DFT results

CGeN$_{2}$O$_{4}$Pr$_{2}$ in P$\bar{1}$; r2SCAN; nearest-neighbour bond length d(C–N) 1.22 Å; nearest-neighbour bond length d(Ge–O) 1.71 Å; nearest-neighbour bond length d(Pr–O) 2.33 Å
C$_{15}$H$_{26}$Br$_{2}$N$_{2}$Zn in P1; r²SCAN+rVV10; nearest-neighbour bond length d(H–C) 1.09 Å; nearest-neighbour bond length d(N–C) 1.49 Å; nearest-neighbour bond length d(N–Zn) 2.06 Å; nearest-neighbour bond length d(Zn–Br) 2.36 Å
ScTiIn in Cmcm; r2SCAN; nearest-neighbour bond length d(Ti–In) 2.90 Å; nearest-neighbour bond length d(Sc–In) 2.99 Å
BrCdHO in P6$_{3}$mc; r²SCAN+rVV10; nearest-neighbour bond length d(O–H) 0.97 Å; nearest-neighbour bond length d(Cd–O) 2.29 Å; nearest-neighbour bond length d(H–Br) 2.75 Å
Sr2PuO4 in Pbam; r²SCAN+U; nearest-neighbour bond length d(Pu–O) 2.17 Å; nearest-neighbour bond length d(Sr–O) 2.49 Å
HfN$_{4}$Y$_{2}$Zr in P2/m; r2SCAN; nearest-neighbour bond length d(Hf–N) 2.27 Å; nearest-neighbour bond length d(Zr–N) 2.30 Å; nearest-neighbour bond length d(Y–N) 2.41 Å
Cl$_{3}$CsLiTl in P2$_{1}$/m; r²SCAN+rVV10; nearest-neighbour bond length d(Li–Cl) 2.30 Å; nearest-neighbour bond length d(Tl–Cl) 2.95 Å; nearest-neighbour bond length d(Cs–Cl) 3.38 Å
Ba$_{6}$Bi$_{2}$O$_{18}$Te$_{3}$ in Immm; r2SCAN; nearest-neighbour bond length d(Te–O) 1.89 Å; nearest-neighbour bond length d(Bi–O) 2.29 Å; nearest-neighbour bond length d(Ba–O) 2.79 Å
MoZr$_{5}$ in P4/mmm; r2SCAN; nearest-neighbour bond length d(Zr–Mo) 2.85 Å; Zr–Zr nearest-neighbor distance 3.17 Å
Na3ScU2N6 in C2/m; r2SCAN; nearest-neighbour bond length d(U–N) 2.19 Å; nearest-neighbour bond length d(Sc–N) 2.29 Å; nearest-neighbour bond length d(Na–N) 2.58 Å
IrCuIn4 in P4/mmm; r2SCAN; nearest-neighbour bond length d(Cu–In) 2.74 Å; nearest-neighbour bond length d(Ir–In) 2.74 Å
BaGaGeRh$_{2}$ in I4mm; r2SCAN; nearest-neighbour bond length d(Rh–Ge) 2.43 Å; nearest-neighbour bond length d(Rh–Ga) 2.46 Å; nearest-neighbour bond length d(Ba–Ge) 3.48 Å
ScYZn in I4mm; r2SCAN; nearest-neighbour bond length d(Sc–Zn) 2.87 Å; nearest-neighbour bond length d(Y–Zn) 3.11 Å
Tb5NiPb3 in P63/mcm; r2SCAN; nearest-neighbour bond length d(Tb–Ni) 2.75 Å; nearest-neighbour bond length d(Tb–Pb) 3.18 Å
SrSmCuS3 in Pnma; r2SCAN; nearest-neighbour bond length d(Cu–S) 2.32 Å; nearest-neighbour bond length d(Sm–S) 2.76 Å; nearest-neighbour bond length d(Sr–S) 3.02 Å
Ba$_{2}$Se$_{3}$ in I4$_{1}$md; r²SCAN+rVV10; Se–Se nearest-neighbor distance 2.40 Å; nearest-neighbour bond length d(Ba–Se) 3.18 Å
Al$_{3}$Cu$_{2}$NiZr$_{3}$ in P$\bar{6}$2m; r2SCAN; nearest-neighbour bond length d(Cu–Al) 2.52 Å; nearest-neighbour bond length d(Ni–Al) 2.54 Å; nearest-neighbour bond length d(Zr–Ni) 2.67 Å
Ce$_{2}$Li$_{3}$Se$_{6}$Zr in C2/m; r2SCAN; nearest-neighbour bond length d(Li–Se) 2.73 Å; nearest-neighbour bond length d(Zr–Se) 2.74 Å; nearest-neighbour bond length d(Ce–Se) 2.94 Å
Ba$_{2}$O$_{5}$Os in Pnma; r2SCAN; nearest-neighbour bond length d(Os–O) 1.85 Å; nearest-neighbour bond length d(Ba–O) 2.69 Å
BaCaCuF$_{7}$ in P2$_{1}$/c; r2SCAN; nearest-neighbour bond length d(Cu–F) 1.87 Å; nearest-neighbour bond length d(Ca–F) 2.18 Å; nearest-neighbour bond length d(Ba–F) 2.58 Å
CoO$_{8}$Os$_{2}$Rb in C2/m; r²SCAN+U; nearest-neighbour bond length d(Os–O) 1.74 Å; nearest-neighbour bond length d(Co–O) 2.01 Å; nearest-neighbour bond length d(Rb–O) 2.91 Å
Rh2AuGa in P4/mmm; r2SCAN; nearest-neighbour bond length d(Rh–Ga) 2.54 Å; nearest-neighbour bond length d(Rh–Au) 2.83 Å
Na3Tl4AgCl8 in R-3m; r²SCAN+rVV10; nearest-neighbour bond length d(Ag–Cl) 2.79 Å; nearest-neighbour bond length d(Na–Cl) 2.80 Å; nearest-neighbour bond length d(Tl–Cl) 3.16 Å
Co$_{9}$HfY$_{2}$ in R$\bar{3}$m; r2SCAN; Co–Co nearest-neighbor distance 2.35 Å; nearest-neighbour bond length d(Hf–Co) 2.83 Å; nearest-neighbour bond length d(Y–Co) 2.87 Å